DFT results

[r²SCAN+rVV10] clean distorted cubic-phase TaN(100), full inhibitor layer of 3-hexyne (bound by hexyne → C6H9* + ½ H2), 1.54 nm² slab cell, inhibitor loading 3.2 molecules/nm² (remark: its electronic state is in doubt): mean C–Ta bond distance between adsorbate and surface = 2.12 angstrom, average Bader partial charge of the largest surface-bound fragment of a molecule = -1.12 e, change in the cell's dipole moment from the uninhibited surface (positive if its positive end points outward) = -0.12 e Å
[r²SCAN+rVV10] amorphous HfO₂ surface with 6.7 F atoms per nm², reaction MoO2Cl2 → MoO2Cl* + Cl* at a full inhibitor layer of (dimethylamino)trimethylsilane (bound by SiMe3(NMe2) + F* → C2H6N* + SiC3H9F; 2.5 per nm²), less one molecule per cell,, surface cell area 1.19 nm² (remark: one patch of a glass that a learned potential made; the slab has a lower form): Mo–F distance between the reacting atoms in the transition state = 2.20 angstrom, Cl–Hf distance between the reacting atoms in the transition state = 2.63 angstrom, Mo–Cl distance between the reacting atoms in the transition state = 2.92 angstrom, F–Hf distance between the reacting atoms in the transition state = 2.49 angstrom
[transition-state theory on rev-vdW-DF2//r²SCAN+rVV10] bare Cu(111), reaction [C4H9S]* + TiBr4 → Br* + [C4H9S]TiBr3 at a full inhibitor layer of butanethiol (bound by BuSH → C4H9S* + ½ H2; 6.1 per nm²), 1.48 nm² cell, gas at 10 Pa (remark: not checked against measurements; an inhibitor lifts off the surface, over an unknown barrier; from a constrained structure, not a true saddle; includes a rearrangement of the surface; the top may be a constrained point on the way into the layer; with estimated vibrations): log k (base 10, k in s⁻¹) for the surface reaction from the adsorbed state at 400 °C = -11.9
[transition-state theory on rev-vdW-DF2//r²SCAN+rVV10] a-SiO₂ with a surface OH coverage of 4.1 per nm², reaction Ru(PhEt)(Et-chd) → Ru(PhEt)* + Et-chd (Ru(PhEt)(Et-chd) = (1-ethyl-1,4-cyclohexadiene)(ethylbenzene)ruthenium) at a full inhibitor layer of (dimethylamino)trimethylsilane (bound by SiMe3(NMe2) + H* → SiC3H9* + C2H7N; 2.8 per nm²), less one molecule per cell,, surface cell area 1.45 nm², p = 10 Pa (remark: not checked against measurements; from a constrained structure, not a true saddle; one patch of a glass that a learned potential made; the constraint may raise the top; the slab has a lower form; the true top may be higher; with estimated vibrations): log k (base 10, k in s⁻¹) for the surface reaction from the adsorbed state at 250 °C = -14.7